formula; symmetry; method; phonon energy at which the cumulative resistivity at 77 K reaches 50% of its total [meV]
LaMg₂Cu₉; P6₃/mmc; r²SCAN; 12